Q: What does PBE+D3(BJ) give for a neutral In vacancy defect (v_In) (next to 1 Ga and 3 S) in ordered In₀.₅Ga₀.₅S₀.₅Se₀.₅ in P3m1, No. 156 (supercell of 32 atoms)?
A: The average outward breathing displacement of the defect's nearest neighbours is -0.043 Å and the maximum change in position of a host atom is 0.659 Å.

Q: What does rev-vdW-DF2 give for a neutral W antisite on the Se site (W_Se) (site 7 of 7) in NbW₃SSe₇ in P3m1, No. 156 (supercell of 36 atoms)?
A: The average outward breathing displacement of the defect's nearest neighbours is -0.301 Å and the maximum change in position of a host atom is 0.333 Å.